| Formula | System | Functional | Remark | Result |
|---|---|---|---|---|
| amorphous InGaZnO4 (cooled at 270 K/ps) | In atom (bonded to 6 O; 3.74 Å from the defect) at interstitial H (charge -1; as H on metal; nearest metals Ga at 1.6 Å, Zn at 3.0 Å, In at 3.0 Å, Zn at 3.1 Å and Ga at 3.2 Å) | HSE06 on r²SCAN geometries | such values missed their lab check, which had only other elements; a learned potential made the glass; usually not the lowest form at this charge; includes a lasting rearrangement of the glass | quadrupole coupling C_Q of ¹¹⁵In -326 MHz |
| amorphous Nb2O5 network | one He atom | rev-vdW-DF2 on r²SCAN+rVV10 geometries | not checked against measurements; a learned potential made the glass | barrier to permeation (highest point of the easiest path through the glass, relative to the free gas, median over 5 cells) 0.59 eV; barrier to diffusion (highest point of the easiest path through the glass, relative to the lowest site, median over 5 cells) 0.61 eV |
| the reaction MoO(NH2)* → MoO(NH)* + H* on Mo/N-terminated β-Mo2N(001) | - | RPBE//rev-vdW-DF2 | this method puts whole depositions too far uphill | reaction energy (each species adsorbed separately) 0.03 eV |
| an As dangling bond (backed by one Al, one Ga and one In) near the interface of Al2O3 on As-terminated In0.5Ga0.5As(001) | 1.1 Å into the In0.5Ga0.5As from interface 1, the upper As-terminated (001) face of In0.5Ga0.5As against Al2O3, total charge -1, reaction: As-H + H in a bond of the channel → bare As + H2 | HSE06 | one path at one site in one model; the bonds that change differ from those named; the H2 is bound to the site; not checked against measurements | energy of the initial state relative to the neutral dangling bond alone, H2 in the gas and an electron at the conduction edge of In0.5Ga0.5As -0.55 eV; energy of the transition state relative to the neutral dangling bond alone, H2 in the gas and an electron at the conduction edge of In0.5Ga0.5As 0.60 eV |